Simulation summary

compound  case  method  calculated bandgap energy [eV]
Hg2Th  (11-20) surface slab, approximately 7 Å thick, with Cd on the outermost Hg sites  DFT-PBEsol  0.00